Computed values

r²SCAN run on cubic CaMgAl4 (No. 216) finished: D(E) averaged from about 0.4 eV below to about 0.4 eV above EF = 0.442 states/eV per atom
r²SCAN run on tetragonal MnFe4Co2Ni (No. 139), point defect V_{Ni}^{×}, periodic cell with 32 atoms finished: D(E) averaged from about 0.4 eV below to about 0.4 eV above EF = 0.590 states/eV per atom, spin polarization around the Fermi energy = -43.89 %, total spin moment ms of the cell = 74.86 Bohr magnetons, maximum spin magnetic moment on a single atom = 3.111 Bohr magnetons
PBEsol run on TiAl (Pmma) finished: D(E) averaged from about 0.4 eV below to about 0.4 eV above EF = 0.983 states/eV per atom
PBEsol run on tetragonal MoFeRh14 (No. 123), point defect Fe_{Rh}^{×} (site 4 of 5), periodic cell with 32 atoms finished: D(E) averaged from about 0.4 eV below to about 0.4 eV above EF = 1.217 states/eV per atom, spin polarization around the Fermi energy = 2.69 %, maximum spin magnetic moment on a single atom = 2.863 Bohr magnetons
HISS run on triclinic HfTa4Nb2C7 (No. 2), point defect H_{i}^{×}, periodic cell with 28 atoms finished: D(E) averaged from about 0.4 eV below to about 0.4 eV above EF = 0.213 states/eV per atom
r2SCAN+SOC run on monoclinic ordered Hf0.5Ti1.5VTa2C5 (No. 6) finished: D(E) averaged from about 0.4 eV below to about 0.4 eV above EF = 0.319 states/eV per atom
PBEsol run on MnCoSi2 (P4/mmm) finished: D(E) averaged from about 0.4 eV below to about 0.4 eV above EF = 0.378 states/eV per atom
r²SCAN run on hexagonal Fe4ZnGaC2 (No. 187), point defect Fe_{Zn}^{×}, periodic cell with 32 atoms finished: D(E) averaged from about 0.4 eV below to about 0.4 eV above EF = 0.520 states/eV per atom, spin polarization around the Fermi energy = -49.41 %, total spin moment ms of the cell = 27.49 Bohr magnetons, maximum spin magnetic moment on a single atom = 3.053 Bohr magnetons
HSE06 run on cubic Ta6InSn (No. 200) finished: D(E) averaged from about 0.4 eV below to about 0.4 eV above EF = 0.955 states/eV per atom
r²SCAN run on tetragonal La2Ni3IrGe4 (No. 99), point defect V_{Ni}^{×} (4-fold site), periodic cell with 30 atoms finished: D(E) averaged from about 0.4 eV below to about 0.4 eV above EF = 0.599 states/eV per atom
PBEsol run on Ca2LaAlN (P4/mmm), neutral La-on-Al antisite, 30-atom cell finished: D(E) averaged from about 0.4 eV below to about 0.4 eV above EF = 0.680 states/eV per atom
optB88-vdW run on tetragonal HfIrRhSn (No. 119) (remark: doubtful: the average over energy may be far from the value at the Fermi level itself, and can even change the other way) finished: D(E) averaged from about 0.4 eV below to about 0.4 eV above EF = 0.508 states/eV per atom